Crystal  Space group  Theory  Excess enthalpy over a mechanical mixture of P21/m SrYAuSe₃ and P21/m SrYAuS₃ [meV atom⁻¹]
Sr2Y2Au2SeS5  Pm  GGA-PBEsol  17.31